Calculated properties

thermal ALD of TiN on N/Ti-terminated TiN(100) from Ti(CH3)2Cp2, then NH3, doses: 10 Pa for 2 s then 100 Pa for 10 s, with 5 s purges; a mean-field microkinetic model on r2SCAN+rVV10//rev-vdW-DF2 (worse than guessing on published processes) (remark: this model missed its lab check; the model lacks some of a nitride's states, so a lack of growth may be false; the model has no sink for the precursor's carbon, so any that stays limits growth; self-limited growth, with solid C favoured); net N growth per cycle (400 °C): 1.1 atoms/nm²; net Ti growth per cycle (400 °C): 1.1 atoms/nm²